{"compound": "InGaZnO₄ (amorphous)", "system": "O atom (neighbours Zn at 1.94 Å (which has 4 O), Zn at 1.95 Å (4 O), Zn at 2.06 Å (5 O), In at 2.51 Å (6 O); 3.32 Å from the defect) at an O vacancy (charge 0; the missing O was bonded to 2 In and 2 Zn; nearest metals In at 1.7 Å, Zn at 1.8 Å, In at 2.4 Å, Ga at 3.0 Å and Zn at 3.5 Å)", "method": "r2SCAN", "remark": "not checked against measurements; a learned potential made the glass; includes a lasting rearrangement of the glass; with the core hole its sign may differ", "initial-state O 1s core-level shift (CLS) from the mean O binding energy in the defect-free film [eV]": -0.40, "initial-state O 1s core-level binding energy shift relative to the same atom in the defect-free structure [eV]": -0.68}